Simulation summary

crystal; system; method; remark; result
hydrogen-passivated silicon (001) 2×1 surface at −3.0% strain parallel to the surface; reaction H* + H* → H2(g) (recombinative desorption) at neighbouring atoms of two dimers in one row (Si-H and Si-H), surface cell area 2.22 nm²; rev-vdW-DF2//r2SCAN+rVV10; r2SCAN+rVV10 missed its lab check on barriers; "E_a 2.11 eV; backward barrier from the adsorbed products -0.09 eV; overall barrier height, largest energy difference between any state and a later, higher one, counting desorption 2.28 eV"
amorphous SiO2 surface with an OH density of 4.1 nm⁻²; "reaction C3H9Si* + H2 → C3H10Si + H* at a full inhibitor layer of hexamethyldisilazane (bound by SiMe3(NHSiMe3) + H* → SiC3H9* + SiC3H11N; 2.8 per nm²), 1.45 nm² surface unit cell"; ωB97M-V//r2SCAN+rVV10; "r2SCAN+rVV10 missed its lab check on layers' densities and losses; one patch of a glass that a learned potential made; the slab has a lower form"; "transition-state energy relative to the adsorbed state 2.63 eV; saddle-point energy relative to the isolated reactants 2.59 eV; reaction energy before product desorption, relative to the separated reactants 0.84 eV; reaction energy to the fully separated products, referenced to the separated reactants 1.29 eV; desorption energy of the gaseous by-product 0.46 eV"